First-principles data

amorphous In-Ga-Zn-O (In:Ga:Zn = 2:1:3), In atom (neighbours O at 2.03, 2.15, 2.16, 2.16 and 2.30 Å; nearest metal Ga at 3.08 Å; 6.15 Å from the defect) at an O vacancy (charge +1; the missing O was bonded to 3 In and 1 Zn; nearest metals In at 2.3 Å, In at 2.4 Å, Zn at 2.5 Å, In at 2.8 Å and Ga at 3.0 Å) by r²SCAN (remark: a learned potential made the glass; this form is never the stable one in HSE06) => s-projected atomic spin population (PAW sphere) 0.001 electrons, p-projected spin density integrated over the atomic PAW sphere -0.001 electrons, d spin density integrated over the atom's PAW sphere 0.001 electrons
amorphous In-Ga-Zn-O (In:Ga:Zn = 10:1:1), In atom (bonded to 5 O; 3.70 Å from the defect) at interstitial H (charge -1; as a hydroxyl; nearest metals Ga at 2.4 Å, In at 2.8 Å, In at 3.0 Å, In at 3.1 Å and In at 3.1 Å) by r²SCAN (remark: such values missed their lab check, which had only other elements; a learned potential made the glass; metals trap two of the electrons, and in HSE06 such forms are almost never as stable as charge +1; includes a lasting rearrangement of the glass) => ¹¹⁵In quadrupolar coupling constant C_Q -160 MHz, electric-field-gradient (EFG) asymmetry η 0.17
gaseous GeH3(OiPr), name: isopropoxygermane by CCSD(T)//ωB97X-D3(BJ) (remark: not checked against measurements; the ion is at best metastable) => adiabatic electron affinity (EA_a) -0.70 eV, E(neutral) − E(anion) at the anion's equilibrium geometry 1.16 eV
Y adatom on substrate-free graphene with a 5/7-ring tilt grain boundary of misorientation 21.8° by RPBE on r2SCAN+rVV10 geometries (remark: not checked against measurements) => activation energy for penetration of the sheet from the site where it lands 6.09 eV
BiF⁺ + F + 2e⁻ channel in electron ionization of gaseous BiF2 by CCSD(T)//ωB97X-D3(BJ) (remark: not checked against measurements) => thermochemical reaction threshold ΔE(0 K) 12.13 eV
Fe(CO)4⁺ + I + 2e⁻ channel in electron ionization of gaseous FeI(CO)4 by PBE0-D3(BJ)//ωB97X-D3(BJ) (remark: not checked against measurements; a ground state's spin is unsure) => thermochemical reaction threshold ΔE(0 K) 9.50 eV
theta-aluminum(III) oxide, aluminum vacancy, charge -1, spin 1, on the Al site with 4 O at a mean 1.77 Å, about C2h symmetry, nucleus: O with 2 Al at 1.89 Å, with the most spin, mean of 2 alike by r2SCAN on HSE06 geometries => ¹⁷O C_Q -14.5 MHz, Voronoi spin population of the atom 0.850 electrons
first intermediate of W–O bond scission in WO2(OH)-OWO2OH (WO3 cluster model) by aqueous HF2⁻, 3 further explicit waters, etchant at 1 mol/L, a path on which the metal first binds the new group; at this point: with the bond whole and a new group other than water on the metal by ωB97M-V/SMD//B3LYP-D4 => WBI(W–O_leaving) 0.73, q_IAO(central W) 2.16 e, intrinsic atomic orbital (IAO) charge of the departing oxygen -0.83 e, bond order (Wiberg) of the new W–F linkage 0.56
hydrogen-free a-SiOC containing 9 at.% carbon (Si42C10O64 cell), reaction Si-O + H2 → Si-H + H-O of one molecule with one Si-O bond, at one 1.61 Å bond picked as typical, with the attacked Si bonded to 4 O, and the leaving O to 2 Si at an angle of 129° to the bond by rev-vdW-DF2 on r2SCAN+rVV10 geometries (remark: not checked against measurements; the glass is a bond-switching model) => energy of the unreacted molecule adjacent to the bond vs. the isolated molecule and guest-free glass 0.38 eV
sublimation Cu4(C3H9O3P)4(O2CCF3)4(s) → Cu4(C3H9O3P)4(O2CCF3)4(g) (C3H9O3P has SMILES COP(OC)OC), molecular crystal, space group P-1, 2 formula units per primitive cell, an ordered model of a disordered crystal by rev-vdW-DF2 (remark: this method missed its lab check on differences between like compounds; this functional's sublimation energies depend on the pseudopotentials) => ΔE_sub (static, no vibrations) 227.3 kJ/mol, sublimation enthalpy ΔH_sub at 298 K 220.5 kJ/mol, static sublimation energy without molecular relaxation 268.1 kJ/mol, energy of the gas-phase optimised molecule relative to the isolated molecule in its crystal conformation -40.8 kJ/mol
α-PbO2-type TiO2 supercell of 8 formula units with 1 Ti replaced by La and another 1 by V, lowest arrangement found, stress-free by LDA (remark: the same calculation in r2SCAN+rVV10 missed its lab check; the rutile cell is partly reconstructed; the α-PbO2-type cell is partly reconstructed; these methods wrongly put other TiO2 phases below rutile; the α-PbO2-type cell's phonons weren't tested) => energy difference ΔE relative to the rutile structure -79.2 meV per formula unit
CH2CHCC adspecies on the Al termination of Al3Ta(110) by rev-vdW-DF2 (remark: this method missed its lab check) => formation energy with CH4(g) and H2(g) as reference states 5.02 eV